r2SCAN+rVV10 run on C₁₂H₁₆N₄NiO₄S (space group No. 15) finished: V/N = 9.3 Å³/atom
r2SCAN+rVV10 run on lanthanum yttrium sulfide (LaYS₃) (space group No. 62) finished: V/N = 25.1 Å³/atom